Simulation summary

According to RPBE//rev-vdW-DF2, formation of cyclo[CH2CH2CH2CHCH2CH2CHCH]* and H* from cyclo[CH2CH2CH2CH2CH2CH2CHCH]* on the Cu(111) facet (remark: not checked against measurements) has a ΔEr (each adsorbed species calculated separately) of 1.60 eV.
At the RPBE//r2SCAN+rVV10 level, the etch step (*O)2SiF(OH) + HF(g) + NH3(g) → (*O)2SiF2 + H2O(g) + NH3(g) (HF replacing OH, with NH3 as the proton's relay) on (0001) face of alpha-quartz SiO2 bearing 9.7 geminal silanols per square nanometer (A_cell = 1.44 nm²) (remark: not checked against measurements) shows an overall reaction energy (isolated reactants to isolated products) of -0.08 eV, an E(adsorbed products) − E(separated reactants) of -0.28 eV and a total desorption energy of the two gaseous products of 0.20 eV.
At the ωB97M-V//r2SCAN+rVV10 level, the reaction O-H* + HfCl4 → O-HfCl3* + HCl (first ligand exchange) on hydroxylated hexagonal La2O3(0001), with 10.0 OH per nm² (1.20 nm² cell) (remark: not checked against measurements) shows an energy of reaction from isolated reactants to isolated products, at the best site identified of -2.92 eV.
At the rev-vdW-DF2 level, the surface reaction CH2CHCH2_ads → CH2CH_ads + CH2_ads on NiSi2(111), Si termination (remark: not checked against measurements) shows a ΔEr (each adsorbed species calculated separately) of 0.81 eV.
At the optB88-vdW//rev-vdW-DF2 level, COOH(ads) → CO2(ads) + H(ads) on the Ru(10-15) surface (remark: not checked against measurements) shows a ΔEr (each adsorbed species calculated separately) of -0.56 eV.
According to optB88-vdW//rev-vdW-DF2, CH4(ads) → CH3(ads) + H(ads) on the Ir(211) surface (remark: not checked against measurements) has a ΔEr (each adsorbed species calculated separately) of -0.68 eV.
According to rev-vdW-DF2, cleavage of acac* into CH3C(O)CHC(CH2)O* and H* on Co/Si-terminated CoSi(100) (acac: acetylacetonate) (remark: not checked against measurements) has a ΔEr (each adsorbed species calculated separately) of 0.12 eV.
According to optB88-vdW//rev-vdW-DF2, the reaction SiCl2I2* → SiCl2I* + I* on Si-terminated tetragonal MoSi2(112) (remark: not checked against measurements; an adsorbate has partly split) has a ΔEr (each adsorbed species calculated separately) of -1.31 eV.
According to HSE06-D3(BJ)//r2SCAN+rVV10, the reaction O-[C3H9Si]* + MoCl5 → O-MoCl4* + [C3H9Si]Cl at a full inhibitor layer of (dimethylamino)trimethylsilane (bound by SiMe3(NMe2) + H* → SiC3H9* + C2H7N; 2.7 per nm²), less one molecule per cell, on a-WO3 with 4.1 OH/nm² (W native oxide model) (in-plane cell area 1.46 nm²) (remark: not checked against measurements; one patch of a glass that a learned potential made; other bonds change too) has an overall reaction energy, separated reactants to separated products of 0.94 eV.
According to optB88-vdW//r2SCAN+rVV10, the reaction [C5H7O2]* + AlMe2(OiPr) → Me* + [C5H7O2]AlMe(OiPr)* (AlMe2(OiPr) = isopropoxodimethylaluminium) at a full inhibitor layer of acetylacetone (enol) (bound by Hacac + OH* → C5H7O2* + H2O; 3.6 per nm²) on non-crystalline Al2O3 with 7.2 surface OH groups per square nanometer (in-plane cell area 1.11 nm²) (remark: not checked against measurements; a product has no bond to the surface, and might desorb; one patch of a glass that a learned potential made; the slab has a lower form) has a ΔE_rxn (separated reactants → adsorbed products) of -2.53 eV.
At the optB88-vdW//rev-vdW-DF2 level, CNH* → NH* + C* on W(110) (remark: not checked against measurements) shows a ΔEr (each adsorbed species calculated separately) of -1.25 eV.
At the PBE0-D3(BJ) on r2SCAN+rVV10 geometries level, the reaction Si-CH3 + HCl → Si-Cl + CH4 of one molecule with one Si-CH3 bond in organosilicate glass (SiCOH) with CH3/Si = 2/3 (Si27C18O45H54 model) (scission of one 1.83 Å bond chosen for its low-lying transition state, with 3 O and 1 C around the attacked silicon and 3 H and 1 Si around the leaving carbon, whose other bonds lie 111°, 111° and 111° from it) (remark: the same calculation in r2SCAN+rVV10 missed its lab check on reaction energies; the glass is a bond-switching model) shows an E_products − E_reactants (free molecule and empty glass as reactants, byproduct removed to the gas phase) of -0.89 eV.
At the RPBE//rev-vdW-DF2 level, CH2CHCHCH2(ads) → CH2CHCCH2(ads) + H(ads) on the Mo(110) surface (remark: not checked against measurements) shows a ΔEr (each adsorbed species calculated separately) of -0.54 eV.
At the rev-vdW-DF2 level, PH2* dissociation to PH* + H* on the NiAl(110) surface exposing both Al and Ni (remark: not checked against measurements) shows a ΔEr (each adsorbed species calculated separately) of -0.56 eV.
At the optB88-vdW//rev-vdW-DF2 level, the reaction SiFI* → SiI* + F* on Si-terminated MnP-type RhSi(011) (axes b < a < c) (remark: not checked against measurements) shows a ΔEr (each adsorbed species calculated separately) of 0.06 eV.
According to optB88-vdW//rev-vdW-DF2, HCHO* dissociation to CH2* + O* on the NiSi(111) surface exposing both Ni and Si (remark: not checked against measurements) has a ΔEr (each adsorbed species calculated separately) of -1.09 eV.
According to r2SCAN+rVV10//rev-vdW-DF2, the reaction Ir(CO)* → Ir* + CO* on Al/Ir-terminated IrAl(110) (remark: this method puts whole depositions too far uphill) has a ΔEr (each adsorbed species calculated separately) of 0.14 eV.
According to RPBE//rev-vdW-DF2, CH3CH2CH2CH3(ads) → CH3CH2CH2CH2(ads) + H(ads) on the Rh(211) surface (remark: not checked against measurements) has a ΔEr (each adsorbed species calculated separately) of -0.07 eV.
According to r2SCAN+rVV10, the reaction Si-O + HF → Si-F + H-O of one molecule with one Si-O bond in Si40O70 model of amorphous SiOₓ with x = 1.75 (attack on Si bonded to 4 O, cleaving one typical 1.62 Å bond to O that bridges 2 Si at 125°) (remark: this method missed its lab check on reaction energies; the glass is a bond-switching model; the attacked bond doesn't fully break) has a ΔE_rxn (vs. free molecule + empty glass, negative = favourable) of 0.24 eV.
According to RPBE//rev-vdW-DF2, the surface reaction Al(CH3CH(CH2)CH3)2Cl(ads) → Al(CH3CH(CH2)CH3)Cl(ads) + CH3CH(CH2)CH3(ads) on CoAl(110) with mixed Al/Co termination (remark: this method puts whole depositions too far uphill) has a ΔEr (each adsorbed species calculated separately) of -0.54 eV.
According to RPBE//rev-vdW-DF2, the reaction Al(CH3CH(CH2)CH3)3* + ScCp2Cl* → Al(CH3CH(CH2)CH3)3Cl* + ScCp2* on Al/Sc-terminated Al3Sc(111) (remark: this method puts whole depositions too far uphill) has a ΔEr (each adsorbed species calculated separately) of 0.61 eV.
According to r2SCAN+rVV10//rev-vdW-DF2, the reaction cyclo[CH(SiH2)CHCHCHCH]* → cyclo[CH(SiH)CHCHCHCH]* + H* on Si-terminated NbSi2(10-12) (remark: not checked against measurements) has a ΔEr (each adsorbed species calculated separately) of 0.05 eV.
According to rev-vdW-DF2, the reaction Al(acac)(CH3)* → Al(acac)* + CH3* on Al-terminated θ-CuAl2(001) precovered with 10.9 O per nm² (1.46 nm² cell, acac: acetylacetonate) (remark: this method puts whole depositions too far uphill; the surface itself rearranges; the layer rearranges into a lower form than its reference; an adsorbed state may be short-lived; the layer has a lower arrangement that the search missed; may include a further rebuilding of the surface) has a ΔEr (each adsorbed species calculated separately) of -0.37 eV.
At the rev-vdW-DF2 level, the reaction SiH3F* → SiH2F* + H* on Ru/Si-terminated CsCl-type RuSi(110) (remark: not checked against measurements) shows a ΔEr (each adsorbed species calculated separately) of 0.03 eV.